Calculated properties

Crystal & Symmetry & System & Functional & Ionisation energy [eV] \\
\hline
BiS2 & C2/m & (110) surface, ending in Bi over S, from the bulk band edges & HSE06 & 5.41 \\